Calculations on TlGaOS (Pca2$_1$) with r²SCAN+rVV10 yield a number of 4p electrons per gallium atom in filled states of 0.9, a Ga 4p-band center vs. VBM (occupied states) of -4.78 eV, a number of 2p electrons per oxygen atom in filled states of 4.9, an O 2p-band center vs. VBM (occupied states) of -4.81 eV, a number of 3p electrons per sulfur atom in filled states of 4.6 and a S 3p-band center vs. VBM (occupied states) of -2.17 eV.

Calculations on Ba$_3$B$_2$Se$_6$ (C2/m) with r²SCAN+rVV10 yield a first-neighbor distance r(B–Se) of 1.94 angstrom and a first-neighbor distance r(Ba–Se) of 3.22 angstrom.

Calculations on NiPtGe2 (P21/m) with r2SCAN meta-GGA yield a single-crystal elastic constant C44 of 57.8 GPa, a single-crystal elastic constant C55 of 102 GPa, a single-crystal elastic constant C66 of 91.1 GPa, a single-crystal elastic constant C15 of -1.9 GPa, a single-crystal elastic constant C25 of -11.4 GPa and a single-crystal elastic constant C35 of -2.1 GPa.

Calculations on magnesium arsenate (P2$_1$/c) with r²SCAN shifted to the HSE06 gap yield a long-wavelength refractive index of 1.61, a high-frequency relative permittivity of 2.61, a RI at 589 nm of 1.63, a static electronic birefringence of 0.027, a birefringence at a wavelength of 589 nm of 0.029 and a V$_d$ of 59.